Calculations on CoFe (P2/c) with DFT (PBE) yield a total magnetic moment per atom of 2.17 μB per atom. Measurements on CoFe (CuZn type, Pm-3m) find a saturation moment per atom of 2.35 μB (0 K, ordered state). Calculations on AuCo3 (Pm-3m, No. 221) with DFT (PBEsol) yield a total magnetic moment per atom of 1.30 μB per atom. Calculations on Mn3ZnMgLiO8 (R3m, No. 160) with DFT (PBE) yield a total magnetic moment per atom of 0.57 μB per atom. With DFT (PBEsol), we obtain for a PaBr4(101) slab (I41/amd, No. 141) (5.9 Å film) a total magnetic moment per atom of 0.20 μB per atom. With hybrid DFT (HSE06), we obtain for a CrCsS2(11-20) slab (R-3m, No. 166) (7.3 Å film) a total magnetic moment per atom of 0.75 μB per atom. Calculations on the (110) surface of PtNi5 (Pmmm) (8.4 Å film) with DFT (PBE) yield a total magnetic moment per atom of 0.64 μB per atom. Calculations on the (001) surface of Ni (Fm-3m) (7.0 Å film) with vdW-DF-cx yield a total magnetic moment per atom of 0.66 μB per atom. With DFT (PBE), we obtain for a NiPdCo(110) slab (I4mm, No. 107) (3.7 Å film) a total magnetic moment per atom of 1.03 μB per atom. Calculations on Co16MoNbTi6 (I-42m, No. 121) with DFT (PBEsol) yield a total magnetic moment per atom of 0.17 μB per atom. With DFT (r2SCAN), we obtain for a D03 Mn3Si(110) slab (6.0 Å film) a total magnetic moment per atom of 1.92 μB per atom. With PBE+U, we obtain for Mn2TiCa2O8 (C2/m, No. 12) a total magnetic moment per atom of 0.46 μB per atom. With DFT (PBEsol), we obtain for a film, in (110) orientation, of AlNi (about 12 Å thick, with Fe for the outermost Al) a total magnetic moment per atom of 0.60 μB per atom. With DFT (PBEsol), we obtain for a fcc Co(111) slab (12.2 Å film) a total magnetic moment per atom of 1.68 μB per atom. With rSCAN, we obtain for a sheet of Cr2Si2Te5S a total magnetic moment per atom of 0.60 μB per atom. With DFT (LDA), we obtain for a Cr3S4-type Co3Se4(001) slab (5.3 Å film) a total magnetic moment per atom of 0.05 μB per atom. With DFT (PBEsol), we obtain for VLiF3 (R3c, No. 161) a total magnetic moment per atom of 0.60 μB per atom. Calculations on TiNiCa3O6 (R-3c, No. 167) with DFT (PBEsol) yield a total magnetic moment per atom of 0.18 μB per atom. With DFT (PBE), we obtain for TaVTe8 (P422) a total magnetic moment per atom of 0.05 μB per atom. With DFT (LDA), we obtain for Ta2TiVO8 (Cm) a total magnetic moment per atom of 0.20 μB per atom. With DFT (PBE), we obtain for a FeW2B2(100) slab (Immm, No. 71) (7.9 Å film) a total magnetic moment per atom of 0.13 μB per atom. With r²SCAN+rVV10, we obtain for a 2D form of NiMnCl2Br2 (C2/m, No. 12) (2 layers) a total magnetic moment per atom of 1.17 μB per atom. Calculations on NbTiO4 (I-4m2, No. 119) with DFT (PBEsol) yield a total magnetic moment per atom of 0.10 μB per atom. With PBE+rVV10L, we obtain for an AlCoFeV(110) slab (F-43m, No. 216) (7.9 Å film) a total magnetic moment per atom of 0.00 μB per atom. With DFT (PBE), we obtain for a Ruddlesden-Popper MnSr2O4(001) slab (6.3 Å film) (remark: not the ground state) a total magnetic moment per atom of 0.43 μB per atom. Calculations on a film, in (11-20) orientation, of TiN (about 7 Å thick) with DFT (PBE) yield a total magnetic moment per atom of 0.11 μB per atom. With DFT (PBE), we obtain for a CoFe2(110) slab (Cmme, No. 67) (4.6 Å film) a total magnetic moment per atom of 2.41 μB per atom. Calculations on ReWS2Te2 (Pm, No. 6) with r²SCAN+rVV10 yield a total magnetic moment per atom of 0.03 μB per atom. With optB86b-vdW, we obtain for a film, in (001) orientation, of FeMo2 (about 13 Å thick ({110} on the underlying cubic axes)) a total magnetic moment per atom of 0.71 μB per atom. With rev-vdW-DF2, we obtain for a 2D form of CrCuTe2 (P-4m2, No. 115) (3 layers) a total magnetic moment per atom of 0.75 μB per atom. With DFT (PBEsol), we obtain for CoPtB (Fmmm) a total magnetic moment per atom of 0.34 μB per atom. With DFT (PBE), we obtain for rhombohedral FeBiO3 (remark: not the ground state) a total magnetic moment per atom of 0.78 μB per atom. In the lab, FeBiO3 (perovskite) shows a saturation moment per atom of 0.01 μB (in a saturating field, 5 K, weak ferromagnetism of canted antiferromagnet, epitaxial film, SQUID magnetometry). With DFT (PBE), we obtain for a CrMoW2N4(010) slab (Cm, No. 8) (5.7 Å film) (remark: doubtful) a total magnetic moment per atom of 0.04 μB per atom.